O8P2SrZr (C2/m), in the unit cell of BaZrP2O8; r2SCAN; lowest optical phonon at the zone centre (negative if imaginary): -34.34 cm⁻¹; mean electronic relative permittivity: 2.818; long-wavelength refractive index (mean over directions): 1.679
RbTaF3 (Pm-3m), -1.5% biaxial strain in the (001) plane; r2SCAN; lowest optical phonon at the zone centre (negative if imaginary): 76.92 cm⁻¹
B2FeO4 (C2/c); HSE06 (remark: not the ground state; doubtful: the run may have ended in a false, metastable or unconverged electronic or spin state); lowest optical phonon at the zone centre (negative if imaginary): -844.1 cm⁻¹
Pb5C2Ge3 (Cm); r2SCAN; lowest optical phonon at the zone centre (negative if imaginary): 33.43 cm⁻¹
Si2WZr (Imm2); SevenNet-l3i5 (machine-learned potential); lowest optical phonon at the zone centre (negative if imaginary): -77.72 cm⁻¹
ordered Zr0.5Ti0.5Te2 (C2/m); r2SCAN+D3(BJ); lowest optical phonon at the zone centre (negative if imaginary): 55.29 cm⁻¹
C2TaTi2V (Cm); PBEsol; lowest optical phonon at the zone centre (negative if imaginary): 158.5 cm⁻¹
Cr3Si (Fm-3m), -0.8% uniaxial strain along [001]; r2SCAN (remark: doubtful); lowest optical phonon at the zone centre (negative if imaginary): 216.1 cm⁻¹
epsilon-Fe2N-type divanadium carbide; PET-OMAD-S (machine-learned potential); lowest optical phonon at the zone centre (negative if imaginary): 162.7 cm⁻¹
CdHgSTe (R3m), (10-10) plane strained biaxially by -1.2%; PBEsol; lowest optical phonon at the zone centre (negative if imaginary): 15.24 cm⁻¹
MgHgZn2S4 (R3m), +2.4% biaxial strain in the (0001) plane, other dimensions held; HSE06; lowest optical phonon at the zone centre (negative if imaginary): 36.13 cm⁻¹
AlAsSSi (P3m1); rev-vdW-DF2; lowest optical phonon at the zone centre (negative if imaginary): 80.10 cm⁻¹